First-principles data

In4GaAs3Sb2 (space group R3m) (ε_biax = +1.5% in the (11-20) plane) was studied in DFT (r2SCAN), where its lowest optical phonon at the zone centre (negative if imaginary) equals 28.08 cm⁻¹.